With r²SCAN+rVV10, we obtain for K3RuBr6 (P21/c) a formation energy of -1.3 eV per atom.
With r²SCAN+rVV10, we obtain for K2U2SnSe6 (C2/m) a formation energy of -1.4 eV per atom.
With r2SCAN meta-GGA, we obtain for Y2Co12B7 (P-6) a formation energy of -0.2 eV per atom.
With r2SCAN meta-GGA, we obtain for RbTbO$_{2}$ (R$\bar{3}$m) a formation energy of -3.0 eV per atom.
Calculations on Sr$_{2}$CoScO$_{5}$ (P2$_{1}$) with r²SCAN+U yield a formation energy of -2.8 eV per atom.
With r2SCAN meta-GGA, we obtain for Mn$_{3}$Co$_{4}$Sb (I4/mmm) a formation energy of -0.2 eV per atom.
Calculations on LiAsO$_{3}$ (C2/c) with r2SCAN meta-GGA yield a formation energy of -1.7 eV per atom.
With r2SCAN meta-GGA, we obtain for MoNi$_{6}$Al (P4/mmm) a formation energy of -0.2 eV per atom.
Calculations on Mg2Co3Sn (P63/mmc) with r2SCAN meta-GGA yield a formation energy of 0.0 eV per atom.
With r²SCAN+rVV10, we obtain for Sr$_{2}$AuSb$_{2}$ (C2/m) a formation energy of -1.0 eV per atom.
Calculations on La4AsP2 (Cmcm) with r²SCAN+rVV10 yield a formation energy of -1.5 eV per atom.
With r2SCAN meta-GGA, we obtain for FeCo$_{6}$ (C2/m) a formation energy of -0.1 eV per atom.
Calculations on PdPt$_{3}$Te$_{8}$ (C2/m) with r²SCAN+rVV10 yield a formation energy of -0.4 eV per atom.
With r²SCAN+rVV10, we obtain for AgTeAt (C2/m) a formation energy of -0.1 eV per atom.
With r2SCAN meta-GGA, we obtain for Rh$_{3}$Se$_{4}$ (C2/m) a formation energy of -0.5 eV per atom.
Calculations on Li$_{4}$MgAu$_{2}$Sn (P$\bar{4}$m2) with r2SCAN meta-GGA yield a formation energy of -0.5 eV per atom.
With r²SCAN+rVV10, we obtain for C13H24N2O (P2/c) a formation energy of -0.2 eV per atom.
With r2SCAN meta-GGA, we obtain for C15 Laves phase BaRh$_{2}$ a formation energy of -0.2 eV per atom.
Calculations on Pb₂ScPaS₆ (R3, No. 146) with r²SCAN+rVV10 yield a formation energy of -1.4 eV per atom.
Calculations on NaMgPdCl$_{6}$ (C2/c) with r2SCAN meta-GGA yield a formation energy of -1.4 eV per atom.
With r2SCAN meta-GGA, we obtain for ZrTiCu$_{2}$ (P4/mmm) a formation energy of -0.1 eV per atom.
With r2SCAN meta-GGA, we obtain for CuSiP2 (I-42d) a formation energy of -0.2 eV per atom.
Calculations on C$_{13}$H$_{10}$Cl$_{2}$N$_{2}$PtS (P$\bar{1}$) with r²SCAN+rVV10 yield a formation energy of 0.0 eV per atom.
Calculations on NbW$_{2}$MoB$_{4}$ (Amm2) with r2SCAN meta-GGA yield a formation energy of -0.5 eV per atom.
With r2SCAN meta-GGA, we obtain for La$_{2}$PdAu$_{3}$Ga$_{4}$ (P$\bar{4}$m2) a formation energy of -0.8 eV per atom.
Calculations on BaAgN (C2/m) with r²SCAN+rVV10 yield a formation energy of -0.4 eV per atom.
With r2SCAN meta-GGA, we obtain for La$_{2}$Pt$_{4}$Ga$_{3}$Bi (P$\bar{4}$m2) a formation energy of -1.0 eV per atom.
With r2SCAN meta-GGA, we obtain for Ca$_{4}$Al (Ibam) a formation energy of -0.1 eV per atom.
With r²SCAN+U+rVV10, we obtain for beta-Tl$_{4}$CrI$_{6}$ a formation energy of -0.7 eV per atom.
With r2SCAN meta-GGA, we obtain for VFe$_{2}$Co (Fm$\bar{3}$m) a formation energy of -0.1 eV per atom.
Calculations on Sr$_{3}$Ga$_{2}$Si$_{2}$ (Immm) with r2SCAN meta-GGA yield a formation energy of -0.6 eV per atom.
With r2SCAN meta-GGA, we obtain for La$_{8}$IrPt$_{2}$C (P2/m) a formation energy of -0.6 eV per atom.